DFT results

compound & space group & case & functional & remark & total spin magnetic moment of the cell [Bohr magnetons] & largest atomic spin magnetic moment [Bohr magnetons] \\
\hline
LiGaMn2O6 & No. 146 & N-for-O substitution (N_O) (site 1 of 2), 8.33% N doping & PBEsol & - & 11 & 2.524 \\
dimagnesium silicate & No. 164 & Ni-for-Si substitution (Ni_Si), substitution level 1/6 & r2SCAN+rVV10 & - & 4 & 1.964 \\
InNbO4 & P2/c & Ni substituting for In, 1 in 4 & r2SCAN+rVV10 & - & 3 & 1.997 \\
zinc orthosilicate-V & - & Co-for-Si substitution (Co_Si), substitution level 1/4 & r2SCAN & - & 5 & 3.020 \\
Y2C3N6 & No. 12 & As-for-C substitution (As_C) (site 2 of 2), substitution level 1/9 & r2SCAN & - & 1 & 0.271 \\
theta-aluminum(III) oxide & No. 12 & W-for-Al substitution (W_Al) (4-fold site), substitution level 1/12 & r2SCAN+D3(BJ)-ATM & - & 3 & 1.501 \\
zinc aluminum telluride & No. 111 & Ga-for-Zn substitution (Ga_Zn), substitution level 1/4 & HISS & doubtful & 0.500 & 0.125 \\
Rb2MnF5 & No. 123 & Mg-for-Mn substitution (Mg_Mn), substitution level 1/4 & r2SCAN & doubtful: the moment doesn't fit the electron count, so bands are partly filled on this k-mesh & 3.37 & 3.399 \\
BiSbOS2 & No. 129 & P-for-S substitution (P_S) (1-fold site), 25% P doping & r2SCAN+D3(BJ) & doubtful: the moment doesn't fit the electron count, so bands are partly filled on this k-mesh & 0.674 & 0.301 \\
RbAg3Br6 & P1 & neutral Br vacancy (site 1 of 6), 30-atom cell & LDA & doubtful: the moment doesn't fit the electron count, so bands are partly filled on this k-mesh & 0.856 & 0.192 \\
Sr2ScSbO6 & No. 87 & neutral antisite Sb on the Sr sublattice (Sb_Sr), 30 atoms per supercell & r2SCAN & - & 1 & 0.231 \\
elpasolite K2LiAlH6 & - & Co-for-Li substitution (Co_Li), substitution level 1/4 & mBJ & - & 2 & 1.861 \\
Ba4Ta2O9 & P63/m & Ir substituting for Ta, 1 in 4 & optB88-vdW & - & 2 & 1.026 \\
Li2SrAsH & No. 63 & neutral missing H atom (v_H), 40 atoms per supercell & r2SCAN & - & 1 & 0.055 \\
Sc5NCl8 & No. 12 & neutral missing Sc atom (v_Sc) (6-fold site), 28 atoms per supercell & PBEsol & doubtful: the moment doesn't fit the electron count, so bands are partly filled on this k-mesh & 0.619 & 0.049 \\
LiLa2FeO6 & R-3 & Pd substituting for Fe, 1 in 4 & r2SCAN+rVV10 & not the ground state & 10 & 2.438 \\